First-principles data

compound  symmetry  theory  remark  relative energy vs. the Cmmm polymorph [meV per atom]
B2 W0.5Mo0.5  Pm-3m, no. 221  TPSS  doubtful: it includes the strain energy of another functional's geometry  -10.46
TiIr  P4/mmm  MS-B86bl  doubtful: it includes the strain energy of another functional's geometry  17.42